| Crystal | Space group | Case | Method | Remark | Result |
|---|---|---|---|---|---|
| electron-impact cracking of PCl₂Br gas to PCl₂⁺ + Br + 2e⁻ | - | - | CCSD(T)//ωB97X-D3(BJ) | not checked against measurements | minimum energy thermochemically required for the reaction at 0 K 11.15 eV |
| Ru | No. 225 | (111) nanotwin three interplanar spacings thick, two-interface total | r2SCAN | rough | dilatation normal to the fault plane -0.09 Å |
| Y-doped antipolar orthorhombic Pbca ZrO₂ with 6.25% Y on the cation sites and 1.56% charge-compensating O vacancies on the O sites | - | lattice-matched to the polar phase's (001) plane under -3% biaxial strain, own minimum-energy orientation, cation disorder from a single Zr₃₀Y₂O₆₃ SQS | LDA | not checked against measurements | min(apc, bpc, cpc) 4.881 Å; length of the middle pseudocubic axis 5.064 Å; longest pseudocubic lattice constant 5.273 Å |
| the gas-phase ion-pair formation e⁻ + TeCl(NH2) → TeCl⁺ + NH2⁻ + e⁻ | - | - | r2SCAN-D4//ωB97X-D3(BJ) | not checked against measurements | minimum energy thermochemically required for the reaction at 0 K 10.48 eV |
| SiO₂-covered 4H-SiC(11̄00) | - | model's 73 C atoms bonded to four Si in the 4H-SiC in a stack | PBEsol on HSE06 geometries | atoms' shifts narrowly missed their lab check; one small model of the interface | mean initial-state C 1s binding-energy shift (relative to the mean line inside the 4H-SiC) -0.02 eV; lowest initial-state C 1s binding-energy shift (relative to the mean line inside the 4H-SiC) -0.24 eV; highest initial-state C 1s binding-energy shift (relative to the mean line inside the 4H-SiC) 0.20 eV |
| formation of SiOC(CH₃)(CHC(CH₃)(O))* and H* from SiHOC(CH₃)(CHC(CH₃)(O))* on the PtSi(011) surface terminated by Si atoms (axes chosen so that b < a < c) | - | - | harmonic transition-state theory on rev-vdW-DF2 | this method missed its lab check on barriers | log10 of the forward rate constant in s⁻¹ at 200 °C 8.4; log10 of the forward rate constant in s⁻¹ at 300 °C 9.4; log10 of the forward rate constant in s⁻¹ at 400 °C 10.0; log10 of the site-normalized backward rate constant in s⁻¹ at unit coverages, 300 °C 7.7 |
| pristine (110) facet of GaP | - | reaction Al(CH3)3(g) → Al(CH3)2* + CH3* (dissociative adsorption; Al(CH3)2 goes to the P atom and CH3 to the Ga atom) at two bonded surface atoms (bare Ga and bare P), in-plane supercell area of 1.25 nm² | rev-vdW-DF2//r2SCAN+rVV10 | r2SCAN+rVV10 missed its lab check on barriers | activation energy from the adsorbed state 0.07 eV; energy of the transition state with respect to the infinitely separated reactants -1.07 eV; reverse barrier height 0.28 eV; overall energy barrier (largest rise from any state to a subsequent one) 0.07 eV |
| Ag_Al in NiAl(110) (top surface layer, Al/Ni-terminated) | - | - | rev-vdW-DF2 | this method missed its lab check on pure metals | formation energy of substitutional Ag on the Al site (referenced to the elemental solids) 1.29 eV; E_seg (vs. equivalent site 4.2 Å deep, negative when this site is preferred) -0.35 eV |
| the aqueous cleavage of the Si-H bond of SiH(SiH3)2-H (a cluster model of silicon) by OH⁻ | - | 3 further explicit waters, etchant at 1 mol/L, an alternative to the lowest path found, associative path | ωB97M-V/SMD//B3LYP-D4 | this method missed its lab check | effective activation Gibbs energy at 25 °C (maximum rise above the lowest preceding minimum, reactants included) 68.8 kJ/mol |
| low-density a-InGaZnO₄ (ρ = 5.24 g/cm³) | - | Zn atom (neighbours O at 1.86 and 1.99 Å; H at 1.63 and 1.87 Å; nearest metal Zn at 2.84 Å; 1.63 Å from the defect) at an O vacancy holding two H (charge 0; as two H on metals; the missing O was bonded to 2 Ga and 1 Zn; nearest metals Zn at 1.7 Å, Ga at 2.0 Å, Ga at 2.7 Å, Zn at 2.8 Å and Zn at 3.5 Å) | r2SCAN | not checked against measurements; a learned potential made the glass; includes a lasting rearrangement of the glass; with the core hole its sign may differ | initial-state Zn 1s core-level binding energy shift relative to the Zn average in the defect-free film 1.14 eV; Zn 1s binding energy shift without final-state effects, relative to the same atom in the absence of the defect 1.26 eV |
| hydroxylated monoclinic HfO2(-111), with 2.3 terminal OH and 2.3 bridging OH per nm² | - | C atom (in C3H7Cl2Si; bonded to 3 H and C) of reacted Si(nPr)Cl3 (split into C3H7Cl2Si (on Hf and O) and Cl (on Hf)), coverage 0.76 per nm² | HSE06 ΔSCF on r2SCAN+rVV10 geometries | not checked against measurements; other products may be lower | core-level C 1s binding-energy shift (relative to C bonded to 3 H and C in gaseous Si(nPr)Cl3) -1.30 eV |
| SnTa₃S₆ | No. 193 | after r2SCAN structural relaxation | r2SCAN with spin–orbit coupling + Boltzmann transport with a constant mean free path | the same calculation in r2SCAN missed its lab check; so anisotropic that a polycrystal's value can lie far from the mean; numerically unsure, as it hardly conducts in one direction | Hall carrier concentration nH at 295 K (from the magnitude of the mean RH) 0.461 ×10²² cm⁻³ |